Compound	Symmetry	System	Theory	net Bader charge of the Be atom in the transition state [e]	Magnetic moment of Be at the transition state [μ_B]	Relaxation volume at the saddle point [Å^3]	Closest Be-Os contact in the saddle-point configuration [Å]	Closest Be-Al contact in the saddle-point configuration [Å]
OsAl	Pm3̄m, cubic	vacancy-mediated migration of beryllium, on Os's site, paired with a vacancy of Os	r2SCAN	1.58	0	-0.4	2.27	2.57